Computed values

compound; system; theory; remark; average distance from In to its nearest neighbors [Å]; deviation of the indium position from the ideal site [Å]; total spin moment per impurity [μ_B]; average nearest-neighbor distance of the replaced atom in the undoped crystal [Å]
ZnSe (F-43m) with In on 6.25% of the Zn sites (1.4×10²¹ cm⁻³); periodic array of neutral dopants, at the undoped r2SCAN lattice, site symmetry -43m; r2SCAN; not checked against measurements; 2.708; 0.00; 0.93; 2.454